Computed values

| formula | space group | system | method | remark | result |
|---|---|---|---|---|---|
| Ge$_7$MnTi$_9$ | #162 | well-separated dopants | DFT (r2SCAN) | doubtful | cell spin magnetic moment 3.244 μB |
| I$_2$OTa | - | neutral Ta monovacancy in a sheet, calculated in a cell of 32 atoms | DFT (r2SCAN) | doubtful | cell spin magnetic moment 1 μB |
| kesterite Cu2ZnGeS4 | I-4 | Ir substituting for Ge, 1 in 4 | DFT (r2SCAN) | doubtful | cell spin magnetic moment 1 μB; maximum spin magnetic moment on a single atom 0.465 μB |
| alpha-PbO2-type SnO2 | Pbcn | B substituting for Sn, 1 in 8 | DFT (r2SCAN) | - | cell spin magnetic moment 1 μB; maximum spin magnetic moment on a single atom 0.557 μB |
| Li3LuBr6 | C2 | neutral Lu vacancy, 50-atom cell | DFT (PBEsol) | - | cell spin magnetic moment 1 μB; maximum spin magnetic moment on a single atom 0.199 μB |
| MgO | - | Nb substituting for Mg, with 6.25% niobium | r2SCAN+rVV10 | - | cell spin magnetic moment 3 μB; maximum spin magnetic moment on a single atom 2.095 μB |
| zincblende SZn | - | Ta substituting for Zn, 1 of 27 replaced | DFT (PBEsol) | doubtful: the moment doesn't fit the electron count, so bands are partly filled on this k-mesh | cell spin magnetic moment 2.75 μB; maximum spin magnetic moment on a single atom 1.176 μB |
| wolframite-type MoNiO$_4$ | - | Nb substituting for Mo, 1 of 4 replaced | AM05 | - | cell spin magnetic moment 7.061 μB; maximum spin magnetic moment on a single atom 1.388 μB |
| beta-GaSe | P63/mmc | Nb substituting for Se, 1 in 16 | rVV10 | - | cell spin magnetic moment 1 μB; maximum spin magnetic moment on a single atom 0.721 μB |
| LiNO3 | C2/c | Cl-for-O substitution, 1 in 18 | DFT (PBEsol) | doubtful: it relaxed to a cell whose proportions differ from the given one's by over 8% | cell spin magnetic moment 1 μB; maximum spin magnetic moment on a single atom 0.288 μB |
| Li2O | Fm-3m | Sn substituting for Li, 1 in 16 | DFT (PBEsol) | - | cell spin magnetic moment 0.969 μB; maximum spin magnetic moment on a single atom 0.136 μB |
| Ba2Ca2PBiO | I4mm | neutral P vacancy, 35-atom cell | AM05 | doubtful | cell spin magnetic moment 0.000 μB; maximum spin magnetic moment on a single atom 0.000 μB |
| Al$_5$As$_5$InSb | #8 | neutral As monovacancy (site 2 of 5), calculated in a cell of 36 atoms | revTPSS | doubtful: the moment doesn't fit the electron count, so bands are partly filled on this k-mesh | cell spin magnetic moment 0.500 μB; maximum spin magnetic moment on a single atom 0.031 μB |
| MnPd14Au | P4/mmm | Cd substituting for Pd (site 3 of 5), 1 in 28 | DFT (r2SCAN) | doubtful | cell spin magnetic moment 16.11 μB |
| LaYS3 | P21/m | As substituting for S (5-fold site), 1 in 24 | DFT (PBEsol) | - | cell spin magnetic moment 1 μB; maximum spin magnetic moment on a single atom 0.394 μB |
| YAG (Al$_5$O$_{12}$Y$_3$) | #230 | Hf substituting for Y, 1 of 12 replaced | DFT (PBEsol) | doubtful: the moment doesn't fit the electron count, so bands are partly filled on this k-mesh | cell spin magnetic moment 0.890 μB; maximum spin magnetic moment on a single atom 0.252 μB |
| alpha-FeSO4 | Cmcm | neutral Fe vacancy, 36-atom cell | hybrid DFT (HSE06) | - | cell spin magnetic moment 22 μB; maximum spin magnetic moment on a single atom 4.189 μB |
| GaAl5N6 | P3m1 | neutral N vacancy (site 6 of 6), 48-atom cell | AM05 | doubtful | cell spin magnetic moment 0.182 μB; maximum spin magnetic moment on a single atom 0.036 μB |
| BiKLi$_6$O$_6$ | #166 | Si substituting for Bi, 1 of 4 replaced | DFT (r2SCAN) | - | cell spin magnetic moment 1 μB; maximum spin magnetic moment on a single atom 0.134 μB |
| Al$_4$BaO$_8$Sr | #162 | neutral Al monovacancy, calculated in a cell of 42 atoms | DFT (PBEsol) | - | cell spin magnetic moment 3 μB; maximum spin magnetic moment on a single atom 0.609 μB |
| B2 MnNi | #221 | - | r2SCAN+rVV10 | - | cell spin magnetic moment 76.01 μB; maximum spin magnetic moment on a single atom 3.834 μB |
| PtS$_6$Zr$_2$ | #164 | vanadium substituting for Pt, 1 of 4 replaced | rVV10 | - | cell spin magnetic moment 1 μB; maximum spin magnetic moment on a single atom 1.121 μB |
| C$_2$CuN$_3$ | #63 | Al substituting for C, 1 of 12 replaced | r2SCAN+D3(BJ) | - | cell spin magnetic moment 1 μB; maximum spin magnetic moment on a single atom 0.238 μB |
| S$_4$Se$_3$TeZn$_8$ | #156 | Sb substituting for S (site 3 of 4), 1 of 12 replaced | DFT (r2SCAN) | doubtful: the moment doesn't fit the electron count, so bands are partly filled on this k-mesh | cell spin magnetic moment 0.750 μB; maximum spin magnetic moment on a single atom 0.177 μB |